1. hexagonal Sr2Pt7Ga12 (#174), Li_i: r²SCAN voltage on addition of one Li atom -0.02 V, relaxation volume of one Li interstitial 17.6 Å³, change in total magnetic moment of the cell on adding one Li atom 0.00 μ_B